{"compound": "InVSe3", "space_group": "P21/m", "method": "DFT-r2SCAN", "volume per atom [Å^3/atom]": 24.1}
{"compound": "HfCr5P3", "space_group": "P21/m", "method": "DFT-r2SCAN", "volume per atom [Å^3/atom]": 13.3}
{"compound": "TlUCl5", "space_group": "C2/c", "method": "r²SCAN+U", "volume per atom [Å^3/atom]": 34.6}
{"compound": "RbAuPo", "space_group": "Pmma", "method": "r²SCAN+rVV10", "volume per atom [Å^3/atom]": 37.0}
{"compound": "MgCuAl", "space_group": "Amm2", "method": "DFT-r2SCAN", "volume per atom [Å^3/atom]": 15.7}
{"compound": "V5Ru4Rh", "space_group": "P4/mmm", "method": "DFT-r2SCAN", "volume per atom [Å^3/atom]": 13.5}
{"compound": "LaNi2SnN", "space_group": "Cmcm", "method": "DFT-r2SCAN", "volume per atom [Å^3/atom]": 16.4}
{"compound": "Ba5Au", "space_group": "Cm", "method": "DFT-r2SCAN", "volume per atom [Å^3/atom]": 57.6}
{"compound": "Sc2Ir12Si7", "space_group": "P-6", "method": "DFT-r2SCAN", "volume per atom [Å^3/atom]": 14.6}
{"compound": "Ba2Pt4AgSb3", "space_group": "P-4m2", "method": "DFT-r2SCAN", "volume per atom [Å^3/atom]": 23.8}
{"compound": "BaAgF6", "space_group": "P-1", "method": "DFT-r2SCAN", "volume per atom [Å^3/atom]": 14.4}
{"compound": "Tb4PtGa12", "space_group": "Im-3m", "method": "DFT-r2SCAN", "volume per atom [Å^3/atom]": 18.5}